crystal  space group  system  functional  remark  migration barrier (along [100]) [eV]  upper bound on the migration barrier (in all three dimensions) [eV]  top of the highest hop in which the guest moves (above the lowest guest-vacancy pair) [eV]
Ti2CN  I41/amd, tetragonal  vacancy-assisted Si migration, ordered compound, not a random alloy, X_Ti–V_Ti pair (X = migrating atom)  optB86b-vdW on r2SCAN geometries  not checked against measurements; activation energies built on it missed their lab check  4.06  4.09  1.59